Computed values

Formula & Space group & Method & Local spin moment on Cu [μB] \\
\hline
Tl-2212 (Tl$_2$Ba$_2$CaCu$_2$O$_8$) & - & MS2 & 0.53 \\
CuSiO3·H2O & R-3 & LDA & 0.53 \\